Calculated properties

crystal; symmetry; case; functional; remark; result
amorphous Ga-Zn mixed oxide with a molar Ga-to-Zn ratio of 5:1; -; Ga atom (bonded to 4 O at 1.80 to 1.88 Å), non-defective cell, melt-quench realization 5; r²SCAN with semicore states; "such values missed their lab check; a learned potential made the glass"; NQCC C_Q for Ga-71 28.4 MHz
hafnium(IV) oxide; Pca2_1; Zr-on-Hf substitution neighboring a Si-on-Hf substitution, charge -1, spin 1/2, about C1 symmetry, nucleus: O with 1 Si at 1.69 Å, 1 Hf at 2.08 Å and 1 Zr at 2.26 Å, 1.69 Å from the atom with the most spin; PBEsol on HSE06 geometries; the electron may be partly the host's own; "¹⁷O isotropic hyperfine coupling constant -33.2 MHz; axial component of the ¹⁷O hyperfine tensor, (A∥ − A_iso)/2 -5.79 MHz; eQV_zz/h at the ¹⁷O nucleus -3.28 MHz; Voronoi spin population of the atom 0.038 electrons"